Calculations on Ag2Te2O5 (Ima2) with r2SCAN+rVV10 yield an O 2p electron count per atom (filled states) of 5.0 and a centre of gravity of the occupied O 2p states with respect to the top of the valence band of -3.59 eV. Calculations on Nb2BSb (P63/mmc, No. 194) with DFT (r2SCAN) yield a distance between the nearest niobium and boron atoms of 2.30 angstrom and a distance between the nearest niobium and antimony atoms of 2.86 angstrom. Calculations on Mn3FeCo4 (P4/mmm, No. 123) with DFT (r2SCAN) yield a Mn 3d electron count per atom (filled states) of 5.8, a normalized first moment of the occupied Mn 3d projected density of states about EF of -2.07 eV, a Fe 3d electron count per atom (filled states) of 6.7, a normalized first moment of the occupied Fe 3d projected density of states about EF of -2.88 eV, a Co 3d electron count per atom (filled states) of 7.8 and a normalized first moment of the occupied Co 3d projected density of states about EF of -1.93 eV. Calculations on C5H4ClNO3S (P21/c, No. 14) with r2SCAN+rVV10 yield a hole mass 2° off the a-axis of 10 m_0.